formula, symmetry, case, method, remark, result
dissociation of adsorbed Si2H6 into 2 adsorbed SiH3 on Mo(110) at a Si precoverage of 10.7 nm⁻², -, 1.12 nm² cell, harmonic transition-state theory on RPBE//rev-vdW-DF2, -, log10 of the reverse reaction rate per site in s⁻¹ at unit coverages and 300 °C -5.8; common logarithm of the reaction probability per molecule striking the surface from the gas at 300 °C -13.2
a-InGaZnO (In:Ga:Zn = 3:1:2), -, "O atom (neighbours Ga at 1.85 Å (which has 3 O), Ga at 1.93 Å (4 O), Zn at 2.02 Å (4 O), Zn at 2.49 Å (5 O); 2.69 Å from the defect) at an O vacancy holding one H (charge +1; as H on metal; the missing O was bonded to 1 In, 1 Ga and 2 Zn; nearest metals Ga at 1.7 Å, In at 2.2 Å, Zn at 2.9 Å, Zn at 3.0 Å and Zn at 3.0 Å)", HSE06 ΔSCF on r2SCAN geometries, "not checked against measurements; a learned potential made the glass; includes a lasting rearrangement of the glass; without the cell's charged background, about 0.2 eV higher per unit of positive charge", "O 1s chemical shift in binding energy, referenced to the average of all O sites in the defect-free film 0.47 eV"
the aqueous cleavage of the Ge-Si bond of Ge(SiH3)F2-SiH3 (a cluster model of SiGe) by F⁻, -, "3 further explicit waters, etchant at 1 mol/L, an alternative to the lowest path found, associative path", PBE0-D3(BJ)/SMD//B3LYP-D4, "this method missed its lab check; rough, as a constrained structure stands in for a saddle; ωB97M-V's barriers for Ge and SiGe are far above those from measured etch rates", largest free energy barrier at 25 °C measured from the reactants or any preceding minimum 143.2 kJ mol⁻¹
"polar orthorhombic (Pca21) HfO2 with Ce on 12.5% of the cation sites, with the dopants filling adjacent cation planes in turn, normal to the polar phase's b axis", -, "stress-free, Hf28Ce4O64 cell", r2SCAN+rVV10, -, unit-cell dimension a 5.268 Å; b-axis lattice parameter 5.077 Å; lattice constant c 5.104 Å
AbbA BccB stacking configuration of a parallel GaS bilayer, -, "sites lettered from the bottom, anions in capitals", rev-vdW-DF2, not checked against measurements, potential step (top vacuum minus bottom vacuum) -16.4 mV; interlayer shear mode of rigid layers 16.2 1/cm; rigid-layer breathing mode frequency 30.3 1/cm; V_top − V_bottom (mean electrostatic potential at each layer's atoms) -16.5 mV
Pt3Bi2Se2, I213, r2SCAN structure, r2SCAN + spin-orbit coupling + Boltzmann transport with a constant relaxation time, the same calculation in r2SCAN missed its lab check on Hall coefficients for a constant mean free path, "ordinary R_H at 295 K (low-field limit, negative if electron-like) 5.06 ×10⁻¹⁰ m³/C"
a-InGaZnO (In:Ga:Zn = 4:2:3), -, "Zn atom (bonded to 5 O; 2.29 Å from the defect) at an O vacancy holding one H (charge -1; as H on metal; the missing O was bonded to 2 In and 2 Zn; nearest metals In at 2.1 Å, Zn at 2.2 Å, Zn at 2.3 Å, In at 2.4 Å and In at 2.8 Å)", LAK on r2SCAN geometries, "such values missed their lab check; a learned potential made the glass; it may ionize in a larger cell; metals trap two of the electrons, and in HSE06 such forms are almost never as stable as charge +1", ⁶⁷Zn NQCC (C_Q) 21.5 MHz
one Pd adatom on free-standing monolayer 1H-MoS2 carrying a columnar O double substitution of S, -, -, rev-vdW-DF2 on r2SCAN+rVV10 geometries, the same calculation in r2SCAN+rVV10 missed its lab check; a site away from the opening is lower, "adsorption energy at the most stable site, relative to the isolated atom (positive = bound) 2.08 eV; energy of the most strongly bound site measured from the adatom state on the pristine sheet 0.26 eV"